Computed values

[PBEsol on HSE06 geometries] pseudomorphic Si0.5Ge0.5 on Si(001), Si vacancy (charge 0; 2.0 Å into the Si from the interface; nearest its centre are Si at 2.0 Å, Si at 2.1 Å and Si at 2.1 Å) in a stack (remark: atoms' shifts narrowly missed their lab check; one small model of the interface): Ge 2p ΔBE due to the defect (initial state, single atom, r = 3.9 Å from the defect centre) = -0.06 eV, Si 2p ΔBE due to the defect (initial state, single atom, r = 4.4 Å from the defect centre) = -0.01 eV
[PBEsol on HSE06 geometries] HfO2 on Ge(001), Ge dangling bond (backed by three Ge) (charge -1; 0.2 Å into the Ge from the interface; nearest its centre are Ge at 0.0 Å, Ge at 2.5 Å and Ge at 2.5 Å) in a stack (remark: atoms' shifts narrowly missed their lab check; one small model of the interface; includes a wider rearrangement of the stack): Ge 2p ΔBE due to the defect (initial state, single atom, r = 0.0 Å from the defect centre) = -0.56 eV, average initial-state Ge 2p BE shift due to the defect for 3 atoms 2.5 Å from its center = -0.35 eV, O 1s ΔBE due to the defect (initial state, single atom, r = 3.0 Å from the defect centre) = 0.01 eV, O 1s ΔBE due to the defect (initial state, single atom, r = 3.1 Å from the defect centre) = 0.01 eV, O 1s ΔBE due to the defect (initial state, single atom, r = 3.4 Å from the defect centre) = 0.20 eV, O 1s ΔBE due to the defect (initial state, single atom, r = 3.5 Å from the defect centre) = -0.25 eV
[PBEsol on HSE06 geometries] SiO2 on relaxed Si0.25Ge0.75(001), Ge dangling bond (backed by two Si and one Ge) with added F (charge 0; 0.6 Å into the Si0.25Ge0.75 from the interface; nearest its centre are F at 0.9 Å, Ge at 0.9 Å and Si at 2.7 Å) in a stack (remark: atoms' shifts narrowly missed their lab check; one small model of the interface; the alloy is an ordered stand-in): Ge 2p ΔBE due to the defect (initial state, single atom, r = 0.9 Å from the defect centre) = 0.35 eV, average initial-state Si 2p BE shift due to the defect for 2 atoms 2.7 Å from its center = -0.02 eV, average initial-state O 1s BE shift due to the defect for 2 atoms 2.9 Å from its center = -0.03 eV, Ge 2p ΔBE due to the defect (initial state, single atom, r = 3.0 Å from the defect centre) = 0.05 eV, initial-state ΔBE(O 1s) due to the defect (single atom, lower ΔBE of 2 site types 3.3 Å from defect center) = -0.31 eV, initial-state ΔBE(O 1s) due to the defect (single atom, higher ΔBE of 2 site types 3.3 Å from defect center) = -0.06 eV
[PBEsol on HSE06 geometries] GeO2/Ge(001), interstitial H (charge 0; spin moment 1 μB; 2.4 Å into the amorphous GeO2 from the interface; nearest its centre are H at 0.0 Å, O at 1.0 Å and O at 2.2 Å) in a stack (remark: atoms' shifts narrowly missed their lab check; one small model of the interface; the H stays a proton, with its electrons on the stack's own atoms): initial-state ΔBE(Ge 2p) due to the defect (single atom, higher ΔBE of 2 site types 3.7 Å from defect center) = 0.18 eV, O 1s ΔBE due to the defect (initial state, single atom, r = 3.8 Å from the defect centre) = 0.04 eV, Ge 2p ΔBE due to the defect (initial state, single atom, r = 3.9 Å from the defect centre) = -0.50 eV
[PBEsol on HSE06 geometries] HfO2/SiO2/strained-Si0.5Ge0.5(001) stack (Si in-plane lattice parameter), Si dangling bond (backed by two Si and one Ge) (charge 0; spin moment 1 μB; 0.6 Å into the Si0.5Ge0.5 from the Si0.5Ge0.5/SiO2 interface at the channel's upper face; nearest its centre are Si at 0.0 Å, Si at 2.4 Å and Ge at 2.4 Å) in a stack (remark: atoms' shifts narrowly missed their lab check; one small model of the interface; the alloy is an ordered stand-in): Ge 2p ΔBE due to the defect (initial state, single atom, r = 4.2 Å from the defect centre) = 0.00 eV, O 1s ΔBE due to the defect (initial state, single atom, r = 4.3 Å from the defect centre) = -0.02 eV